Calculated properties

Hf2S6Sn (P-3m1), neutral Sn on the S site (site 3 of 3), 36 atoms per supercell by r2SCAN+D3(BJ) → mean outward shift of the defect site's first shell of neighbours 0.096 Å, largest shift of a host atom 0.098 Å
AlCu3In2O6 (C2/m), neutral O monovacancy (next to 1 Al and 1 Cu), 36 atoms per supercell by PBE (remark: doubtful: the result may have an error that comes from the set-up or the analysis) → mean outward shift of the defect site's first shell of neighbours -0.015 Å
ordered W0.75Mo0.25STe (P3m1), neutral Te monovacancy (site 2 of 4), 36 atoms per supercell by rev-vdW-DF2 → mean outward shift of the defect site's first shell of neighbours -0.193 Å, largest shift of a host atom 0.222 Å
2H delafossite copper indium oxide, neutral Cu on the In site, 32 atoms per supercell by PBE → mean outward shift of the defect site's first shell of neighbours -0.057 Å, largest shift of a host atom 0.077 Å
CdHg2Se3 (P3m1), neutral Hg on the Se site (next to 4 Hg), 24 atoms per supercell by r2SCAN → mean outward shift of the defect site's first shell of neighbours 0.149 Å, largest shift of a host atom 0.586 Å
AsGaInN (R3m), neutral As on the Ga site, 28 atoms per supercell by PBEsol → mean outward shift of the defect site's first shell of neighbours 0.009 Å, largest shift of a host atom 0.066 Å
B2NP (P-4m2), neutral B monovacancy, 32 atoms per supercell by r2SCAN → mean outward shift of the defect site's first shell of neighbours 0.038 Å, largest shift of a host atom 0.298 Å
GeSi2O6 (C2), neutral O vacancy (site 1 of 3), 36-atom cell by PBEsol → mean outward shift of the defect site's first shell of neighbours -0.314 Å, largest shift of a host atom 0.505 Å